K2NiF4-type dicalcium silicate, +1.6% [110] uniaxial strain | r2SCAN+D4 | static dielectric constant: 15.4
cobalt digermanide (Pnnm, no. 58), same cell size and shape as IrGe2 | r²SCAN | lowest optical phonon at the zone centre (negative if imaginary): 51.03 cm⁻¹
LiLuSTe (P3m1, no. 156) | LDA+SOC | volume: 23.8 Å³ per atom
Ba2GaVO6 (Fm-3m) | PET-OMAD-S (machine-learned potential) | lowest optical phonon at the zone centre (negative if imaginary): 131.1 cm⁻¹
MgVO3 (Cmcm), -1% uniaxial strain along [001] | r²SCAN | largest spin moment on one atom: 0.789 μB | energy relative to the unstrained cell: 0.911 meV/atom | uniaxial stress, positive in tension: -2.107 GPa
AcCsTe2 (P63/mmc, no. 194) | r2SCAN+D4+SOC | hole mass (harmonic mean over directions): 0.663 m_e
FMgO2Sb (P21/m, no. 11), +1% [001] uniaxial strain | LDA | volume: 12.7 Å³ per atom
Au2Si5Sr2Zn (Amm2, no. 38), -1% [100] uniaxial strain | r2SCAN+SOC | density of states within about 0.2 eV of the Fermi level: 0.345 states/eV per atom | energy relative to the unstrained cell: 0.519 meV/atom | uniaxial stress, positive in tension: -0.770 GPa
AuPdZn (I4mm, no. 107), +0.75% (001) biaxial strain | HSE06 (remark: without LO-TO splitting) | highest zone-center phonon: 180 cm⁻¹
Hf2W3 (R-3m), on the lattice of Ti2W3 | PBEsol | lowest optical phonon at the zone centre (negative if imaginary): 140.0 cm⁻¹
Ag2AlGaO4 (Pnnm, no. 58) | PET-OMAD-S (machine-learned potential) | shear modulus (Hill average): 54.20 GPa | Young's modulus (Hill average): 145.7 GPa | Poisson's ratio (Hill average): 0.344 | longitudinal speed of sound in a polycrystal: 5.775 km/s | transverse speed of sound in a polycrystal: 2.818 km/s | elastic Debye temperature: 418.2 K
In2PbGeTe2 (Cm), +2% biaxial strain in the (001) plane | r2SCAN+rVV10 (remark: doubtful: differences from other cells or methods may come from unequal k-meshes, smearings or other settings) | lowest optical phonon at the zone centre (negative if imaginary): 28.39 cm⁻¹
Y2IrGa3 (Cm) | PET-OMAD-S (machine-learned potential) | volume: 19.2 Å³ per atom
HgMgSe4Zn2 (P-4m2, no. 115), ε_biax = -4.5% in the (001) plane, all other strains zero | PBEsol (remark: without LO-TO splitting) | highest zone-center phonon: 360 cm⁻¹
ordered Si0.5Ge0.5 (C2/m, no. 12), 2 GPa | PBEsol | volume: 20.8 Å³ per atom
AlGa3SnAs2Se (Cm) | r²SCAN | highest zone-centre vibration of the computed cell: 347.7 cm⁻¹ | energy of mixing from Ga4SnAs2Se and Al4SnAs2Se in the I-42m structure: -0.616 meV/atom
AlSiTe3 (P-31m, no. 162) | optPBE-vdW | volume: 30.6 Å³ per atom
Mg2Pd3Sb (P-3m1, no. 164) | HSE12 | theoretical band gap: 0.00 eV
Al2BaMgSi (Imm2, no. 44) | r²SCAN | density of states within about 0.2 eV of the Fermi level: 0.256 states/eV per atom
ordered Sn3Te0.5Se1.5 (Amm2, no. 38) | rev-vdW-DF2 (remark: doubtful: it includes the strain energy of another functional's geometry) | formation energy: -0.14 eV per atom
Ge4P4Ru (P1, no. 1), -1.5% (001) biaxial strain | PBEsol | lowest optical phonon at the zone centre (negative if imaginary): 129.6 cm⁻¹
AgNCO (Cmcm), +0.8% biaxial strain in the (010) plane | rVV10 | energy relative to the unstrained cell: 0.182 meV/atom | mean in-plane stress, positive in tension: 0.234 GPa
YZrPSe (R3m) | SCAN+rVV10 | formation energy: -1.73 eV per atom
AgBaZn2 (Fm-3m, no. 225), same cell size and shape as BaMgZn2 | HSE12s | density of states within about 0.2 eV of the Fermi level: 0.871 states/eV per atom | mean Fermi velocity: 4.372 10⁵ m/s